First-principles data

The Va_La× defect in La2LiSbO6 (space group P2_1/c) (40-atom cell) was studied in r²SCAN+rVV10, where its total spin magnetic moment of the cell equals 3 μB and its largest single-site spin moment (m_max) equals 0.644 μB.